DFT results

- Ru(dmpd)2 adsorbed on Ru(0001), dmpd: 2,4-dimethylpentadienyl: rev-vdW-DF2 shortest bond from adsorbate C to surface Ru 2.23 Å, shortest bond from adsorbate H to surface Ru 1.97 Å, longest C-H bond length within the adsorbate 1.15 Å, longest Ru-C bond length within the adsorbate 2.47 Å, longest C-C bond length within the adsorbate 1.51 Å, Ru-H bond length within the adsorbate 1.99 Å